magnesium cadmium zinc selenide (MgCdZnSe$_{3}$) (Cm, #8), copper substitutional on zinc (Cu$_\text{Zn}$), on 1 of 6 sublattice sites
functional: r2SCAN
a-axis lattice constant: 13.90 Å
b lattice parameter: 4.191 Å
lattice parameter c: 5.841 Å
average distance from the dopant site to its 4 nearest neighbors: 2.428 Å
per-atom volume change ΔV/V$_{0}$: -0.428 %

Sn$_{2}$GeSiO$_{8}$ (Imm2, #44)
functional: PBEsol
m$_{h}$* (harmonic average over directions): 1.366 m_e
Hill-averaged shear modulus G$_{H}$: 97.64 GPa
Young's modulus E in the Hill approximation: 253.3 GPa
ν$_{H}$: 0.297
longitudinal wave velocity of the polycrystalline aggregate: 7.390 km s⁻¹

calcium titanium iridium germanide (CaTiIr$_{2}$Ge) (I$\bar{4}$m2, #119), (100) surface, t$_{film}$ = 4.0 Å
functional: HSE12s
E$_{vac}$ − E$_{F}$: 3.43 eV

In$_{2}$Au$_{2}$Sn intermetallic (P$\bar{3}$m1, #164), copper substitutional on gold (Cu$_\text{Au}$), on 1 of 12 sublattice sites
functional: PBEsol
ΔE$_{sub}$: 0.66 eV

La$_{4}$Y$_{4}$Sc intermetallic (I4/mmm, #139)
functional: vdW-DF3-opt1
remark: doubtful: it includes the strain energy of another functional's geometry
ΔE$_{f}$: 0.05 eV atom⁻¹

Fe3N2 (Pnma)
functional: HSE06
DOS within ~0.4 eV of E$_{F}$: 0.209 states/eV per atom
spin polarization around the Fermi energy: -52.29 %
maximum atom-resolved spin moment: 3.407 μ_B

Au$_{2}$Ag$_{5}$Al intermetallic (Pbam, #55), neutral missing gold atom (v$_\text{Au}$), supercell size: 32 atoms
functional: HSE06
DOS within ~0.4 eV of E$_{F}$: 0.242 states/eV per atom

zirconium titanium tantalum nitride (ZrTiTa$_{2}$N$_{4}$) (Pmm2, #25), molybdenum substitutional on titanium (Mo$_\text{Ti}$), on 1 of 4 sublattice sites
functional: BEEF-vdW
remark: doubtful: it includes the strain energy of another functional's geometry
ΔE$_{sub}$: 2.69 eV

La$_{2}$Zn$_{2}$In intermetallic (P4/mbm, #127), neutral lanthanum self-interstitial (La$_\text{i}$), supercell size: 30 atoms
functional: r2SCAN
remark: doubtful: the result may have an error that comes from the set-up or the analysis
largest displacement of a host atom: 2.683 Å

Sn$_{2}$SiGe$_{2}$(010) (C2/m, #12), t$_{film}$ = 5.7 Å
functional: PBEsol
E$_{vac}$ − E$_{F}$: 4.28 eV

MgCdZn4S6 (R3), neutral Cd vacancy, 48-atom cell, from the pure elements
functional: MACE-MPA-0 (machine-learned potential)
E$_{f}$: 2.86 eV

Cs2Ni3Te4 (Fmmm), (110) surface, 5.7 Å film
functional: TM
remark: doubtful: it includes the strain energy of another functional's geometry
specific surface energy: 0.57 J m-2

La2Pt8NiPd (P-6m2)
functional: HSE06
DOS within ~0.4 eV of E$_{F}$: 0.547 states/eV per atom
Hill-averaged shear modulus G$_{H}$: 74.59 GPa
Young's modulus E in the Hill approximation: 197.2 GPa
highest phonon frequency at q = 0 for the cell used in the calculation: 267.2 cm⁻¹
ν$_{H}$: 0.322
longitudinal wave velocity of the polycrystalline aggregate: 4.303 km s⁻¹

Y2AuZn (P4/mmm), neutral Au vacancy, 32-atom cell
functional: LDA
DOS within ~0.4 eV of E$_{F}$: 0.809 states/eV per atom

RuCo$_{6}$ intermetallic (R$\bar{3}$, #148), (10$\bar{1}$1) surface, t$_{film}$ = 12.4 Å
functional: HSE06
remark: doubtful: it includes the strain energy of another functional's geometry
specific surface energy: 2.11 J m-2

A15 triniobium aluminide (Pm$\bar{3}$n, #223), lead substitutional on aluminum (Pb$_\text{Al}$), on 1 of 8 sublattice sites
functional: OFR2
DOS within ~0.4 eV of E$_{F}$: 1.227 states/eV per atom

cesium barium iridium hydride (CsBaIrH$_{6}$) (F$\bar{4}$3m, #216)
functional: r2SCAN
m$_{e}$*: 1.11 m_e

magnesium cadmium mercury telluride (MgCd$_{2}$HgTe$_{4}$) (Pm, #6), chlorine substitutional on tellurium (Cl$_\text{Te}$) (next to 1 Cd, 2 Hg and 1 Mg), on 1 of 16 sublattice sites
functional: AM05
remark: doubtful: it includes the strain energy of another functional's geometry
ΔE$_{sub}$: -0.13 eV

W3MoS7Se (Pm), P substituting for S (site 6 of 7), 1 in 28
functional: r2SCAN+rVV10
ΔE$_{sub}$: 1.96 eV

Bi3AsSe2 (C2/c), neutral Bi vacancy (site 2 of 2), 36-atom cell, from the pure elements
functional: PET-OMAD-S (machine-learned potential)
E$_{f}$: -0.08 eV

LaCsSTe(11$\bar{2}$0) (R3m, #160), t$_{film}$ = 8.9 Å
functional: HISS
electron affinity: 1.79 eV

yttrium scandium antimonide (Y$_{5}$ScSb$_{6}$) (C2/m, #12)
functional: vdW-DF2
DOS within ~0.4 eV of E$_{F}$: 0.151 states/eV per atom

uranium diarsenide(100) (P4/nmm, #129), t$_{film}$ = 7.8 Å
functional: PBEsol
specific surface energy: 1.47 J m-2

zirconium molybdenum boride (Zr$_{2}$MoB$_{6}$) (P6/mmm, #191), scandium substitutional on zirconium (Sc$_\text{Zr}$), on 1 of 12 sublattice sites
functional: LDA
DOS within ~0.4 eV of E$_{F}$: 0.366 states/eV per atom